a Σ7 twist (111) grain boundary in Cu with its roomy atom taken out, in a 2-fold cell by PET-MAD (a learned potential, grain ang: 18, relaxed ang: 13) → energy of segregation per defect -0.479 eV, specific grain-boundary energy 0.498 J m⁻², GB excess volume 0.204 angstrom
Cu Σ5(210) grain boundary with substitutional O at the loose site and a vacancy at the tight site by PET-MAD (a learned potential) → energy of segregation per defect -1.07 eV, specific grain-boundary energy -0.103 J m⁻², GB excess volume 0.671 angstrom
Mo Σ5(310) grain boundary with C at interstitial site 1 by r2SCAN (on a learned potential's structure, coarse mesh) → energy of segregation per defect -2.46 eV
Σ5(310) GB in Cu with interstitial S at site 1 and substitutional S at the expanded site by PET-MAD (a learned potential) → energy of segregation per defect -0.954 eV, GB excess volume 1.94 angstrom
Σ3(111) W grain boundary co-doped with O (interstitial site 1) and Si (spacious substitutional site) by PET-MAD (a learned potential) → energy of segregation per defect -1.72 eV, GB excess volume 1.47 angstrom
Σ11(332) GB in Cu with interstitial O (site 2) and substitutional S (compressed site) by PET-MAD (a learned potential, grain ang: 16, relaxed ang: 12) → energy of segregation per defect -0.354 eV, specific grain-boundary energy 0.379 J m⁻², GB excess volume 0.931 angstrom
Σ13(320) boundary of Rh with N occupying interstitial position 1 by PET-MAD (a learned potential) → energy of segregation per defect -0.448 eV, specific grain-boundary energy 1.14 J m⁻², GB excess volume 0.399 angstrom
Σ19(331) GB of Cu with C_i (site 1) + S_Cu (tight site) in a 2× cell by PET-MAD (a learned potential) → energy of segregation per defect -0.449 eV, GB excess volume 0.904 angstrom
(11-24) grain boundary in Ru with interstitial S at site 1 by PET-MAD (a learned potential) → energy of segregation per defect -1.82 eV, specific grain-boundary energy 0.793 J m⁻², GB excess volume 0.565 angstrom
Ir Σ5(210) grain boundary co-doped with one B atom in void 1 and one Cl atom in place of Ir at the roomy site by r2SCAN meta-GGA → energy of segregation per defect -1.63 eV, GB excess volume 1.63 angstrom
Σ7(123) grain boundary in Mo with C in hole 1 and C in hole 3 and S for its tight atom by PET-MAD (a learned potential) → energy of segregation per defect -1.51 eV, GB excess volume 1.17 angstrom
Σ17(530) Mo grain boundary doped interstitially with O at position 1 by r2SCAN meta-GGA → energy of segregation per defect -2.34 eV, specific grain-boundary energy 0.776 J m⁻², GB excess volume 0.435 angstrom, RA 1.013 fΩ m²